[HSE06] amorphous InGa3Zn2O8 capped with amorphous Al2O3, Al atom (bonded to 4 O at 1.71 to 1.86 Å; 1.9 Å from the defect's centre; 0.4 Å into the amorphous InGa3Zn2O8 from the interface) at N on O's site with added H (charge +6; 1.6 Å into the amorphous InGa3Zn2O8 from the interface) in a stack (remark: one small model of the interface; includes a wider rearrangement of the stack; an unsure alignment): ground-state intrinsic atomic orbital (IAO) charge on the aluminum atom = 1.33 e
[HSE06] amorphous InGaZnO4 capped with amorphous Al2O3, Al atom (bonded to 5 O at 1.83 to 1.93 Å and 1 F at 2.08 Å; bonded to the added F; 1.2 Å into the amorphous Al2O3 from the interface) at W on Ga's site with added F (charge +2; at the interface) in a stack (remark: one small model of the interface; includes a wider rearrangement of the stack; atoms move off their sites): ground-state intrinsic atomic orbital (IAO) charge on the aluminum atom = 1.30 e
[HSE06] amorphous In2O3 capped with amorphous HfO2, added Al atom (bonded to 5 O at 1.80 to 2.05 Å; 3.1 Å into the amorphous In2O3 from the interface) at Al on In's site with added H (charge +1; 3.5 Å into the amorphous In2O3 from the interface) in a stack (remark: one small model of the interface; includes a wider rearrangement of the stack): ground-state intrinsic atomic orbital (IAO) charge on the aluminum atom = 1.23 e
[HSE06] Al2O3 on (0001) GaN, Al atom (bonded to 4 O at 1.73 to 1.83 Å; 2.3 Å from the defect's centre; 2.1 Å into the amorphous Al2O3 from the interface at the Ga face (0001) of GaN) at an O vacancy with added 2 H (charge +4; 1.7 Å into the amorphous Al2O3 from the interface at the Ga face (0001) of GaN) in a stack (remark: one small model of the interface; the glass has partly ordered; includes a wider rearrangement of the stack; the passivant doesn't stay bonded at the defect): ground-state intrinsic atomic orbital (IAO) charge on the aluminum atom = 1.36 e
[HSE06] Al2O3/4H-SiC(0001) interface, Al atom (bonded to 3 O at 1.81 to 1.91 Å and 1 Al at 2.48 Å; 1.9 Å from the defect's centre; 5.0 Å into the amorphous Al2O3 from the interface at the C face (000-1) of 4H-SiC) at an O vacancy (charge 0; 5.3 Å into the amorphous Al2O3 from the interface at the C face (000-1) of 4H-SiC) in a stack (remark: one small model of the interface): ground-state intrinsic atomic orbital (IAO) charge on the aluminum atom = 0.93 e
[HSE06] a-Al2O3/(-201) β-Ga2O3 heterostructure, Al atom (bonded to 3 O at 1.79 to 1.93 Å; 1.7 Å from the defect's centre; 2.5 Å into the amorphous Al2O3 from the interface) at an O vacancy (charge 0; 1.9 Å into the amorphous Al2O3 from the interface) in a stack (remark: one small model of the interface; the glass has partly ordered): ground-state intrinsic atomic orbital (IAO) charge on the aluminum atom = 0.97 e
[HSE06] o-Hf0.5Zr0.5O2(100) on a-SiO2, added Al atom (bonded to 4 O at 1.77 to 1.83 Å; 1.7 Å into the orthorhombic Hf0.5Zr0.5O2 from the interface) at an O vacancy with 2 Al in place of Hf and Zr beside it (charge 0; 1.1 Å into the orthorhombic Hf0.5Zr0.5O2 from the interface) in a stack (remark: one small model of the interface; the alloy is an ordered stand-in): ground-state intrinsic atomic orbital (IAO) charge on the aluminum atom = 1.28 e